a rearranged form of bare β-Ga2O3(010), after adsorbing 15.3 HCl per nm², 1.37 nm² cell by r2SCAN+rVV10 (remark: a rebuilt layer, which a real surface needn't reach; from a provisional projection) -> mean ICOHP of the intact O–Ga back bonds before modification, for surface O bonded to 1 H of the added atoms -5.60 eV
SiH3CH3 adsorbed on Ni/Si-terminated NiSi(111) precovered with 5.2 CH3 per nm², 1.16 nm² cell by rev-vdW-DF2 -> net QTAIM charge on the adsorbate -0.01 e, ΔΦ_ads -0.06 eV, highest harmonic vibrational frequency of the adsorbate 3028 1/cm
MoTe2 (2H polytype, P63/mmc) containing 4.1×10²⁰ V atoms per cm³ on 3.12% of its Mo lattice sites, bulk layered crystal, periodic array of neutral dopants, at the undoped r2SCAN+rVV10 lattice, no spin-orbit coupling by TASK on r2SCAN+rVV10 geometries (remark: the same calculation in HSE06 missed its lab check) -> calculated energy gap change due to doping, between the band edges of host character -0.038 eV
hydroxylated rutile SnO2(110) with 4.7 terminal OH and 4.7 μ-OH per nm², reaction O-H* + ZnEt2 → O-ZnEt* + C2H6 (first ligand exchange), 1.29 nm² cell by RPBE//r2SCAN+rVV10 (remark: r2SCAN+rVV10 missed its lab check on barriers; sensitive to the slab's thickness; the path was followed in a higher electronic state) -> TS energy vs. separated reactants 0.88 eV, reverse barrier height with respect to the products in their adsorbed state 1.56 eV
dissociation of adsorbed Co(CH2CHCH2)(CO)3 into adsorbed Co(CH2CHCH)(CO)3 and H on CH2CHCH2-precovered Co/Si-terminated CoSi(100) (2.6 CH2CHCH2/nm²), 1.56 nm² cell by rev-vdW-DF2 (remark: this method missed its lab check on clean surfaces' barriers) -> energy barrier for the surface reaction from the adsorbed initial state 0.67 eV, change in apparent activation energy relative to the clean surface, both measured from the gas phase 0.57 eV
amorphous HfO2 film on amorphous In3GaZn2O8, O vacancy with added 2 H (charge +2; 0.4 Å into the amorphous In3GaZn2O8 from the interface; nearest its centre are H at 1.3 Å, O at 1.8 Å and Ga at 1.9 Å) in a stack by PBEsol on HSE06 geometries (remark: atoms' shifts narrowly missed their lab check; one small model of the interface) -> O 1s ΔBE due to the defect (initial state, single atom, r = 3.0 Å from the defect centre) 0.37 eV, Hf 4f ΔBE due to the defect (initial state, single atom, r = 3.1 Å from the defect centre) 0.47 eV, O 1s ΔBE due to the defect (initial state, single atom, r = 3.1 Å from the defect centre) 0.42 eV, In 3d ΔBE due to the defect (initial state, single atom, r = 3.2 Å from the defect centre) 0.40 eV, O 1s ΔBE due to the defect (initial state, single atom, r = 3.3 Å from the defect centre) 1.50 eV, O 1s ΔBE due to the defect (initial state, single atom, r = 3.5 Å from the defect centre) 0.41 eV
amorphous Si3N4 with 4.3 F and 4.3 NH per nm², with adsorbed OH, coverage 0.86 per nm², intact by rev-vdW-DF2//r2SCAN+rVV10 (remark: not checked against measurements; one small patch, and a learned potential made the glass; the surface is metastable, as it has a lower form; a bond of the surface opens) -> E_slab+ads − E_slab − E_ads,free -3.24 eV
Ga vacancy with added H near the interface of amorphous SiO2 on β-Ga2O3(-201), 2.5 Å into the β-Ga2O3 from interface 1 by r2SCAN (remark: one site in one model; not checked against measurements) -> binding energy (positive if bound) relative to interstitial H 5.2 Å into the β-Ga2O3 (Fermi level at mid-gap of β-Ga2O3) 1.73 eV, binding energy (positive if bound) relative to interstitial H 5.2 Å into the β-Ga2O3 (Fermi level at the CBM of β-Ga2O3) 2.22 eV